Simulation summary

| crystal | symmetry | method | remark | bulk modulus B [GPa] |
|---|---|---|---|---|
| Ta3Pd2 | I4/mmm | HSE | - | 212 |
| Mn₄PdNi₅ | No. 47 | r²SCAN | doubtful: it relaxed to a cell whose proportions differ from the given one's by over 8% | 158 |
| Rb₂NiBi₂ | No. 63 | PET-OMat-S+D3(BJ) (machine-learned potential) | - | 15 |
| Co₄Ni₈Cu | No. 12 | GGA-PBEsol | - | 228 |
| Ni3Ag5 | Cmmm | SevenNet-l3i5 (machine-learned potential) | - | 127 |
| ordered Al₀.₅Ga₁.₅S₂Se | No. 8 | PET-OMat-S (machine-learned potential) | - | 26 |
| SrV₃O₈ | No. 12 | SevenNet-l3i5 (machine-learned potential) | - | 52 |
| Ca2Ni4AlGa3 | C222 | MACE-MPA-0 (machine-learned potential) | - | 75 |
| Mo₂MnV₂Co | No. 12 | r²SCAN | - | 257 |
| ScMoCr₄ | No. 216 | SevenNet-l3i5 (machine-learned potential) | - | 208 |
| Mg₅Zn₇Ge₆O₂₄ | No. 1 | SevenNet-l3i5 (machine-learned potential) | - | 104 |
| Cu4Al3 | R3 | EAM (force field) | - | 94 |
| Ti₃Ir₂CuGaAl₂ | No. 38 | PET-MAD-S 1.6 (machine-learned potential) | - | 150 |
| HfZrMoSi₂ | No. 65 | r²SCAN | - | 177 |
| Mg₅CdSSe₅ | No. 157 | r²SCAN | - | 52 |
| Sc₃AsTe | No. 11 | GGA-PBEsol | - | 77 |